Calculated properties

According to r²SCAN, KBaAs (P-62m, No. 189) has a mass per unit volume of 3.975 g/cm³, an average nearest-neighbor distance of 3.344 Å, a length of lattice vector a of 8.561 Å, a cell parameter along the c axis of 4.962 Å and an As-site bond length averaged over the 9 nearest neighbours of 3.438 Å.
At the GGA-PBEsol level, V2RhAuNi8 (P-4m2) shows a mass per unit volume of 10.44 g/cm³, an average nearest-neighbor distance of 2.408 Å, a length of lattice vector a of 4.607 Å, a cell parameter along the c axis of 6.530 Å and a Rh-site bond length averaged over the 16 nearest neighbours of 2.711 Å.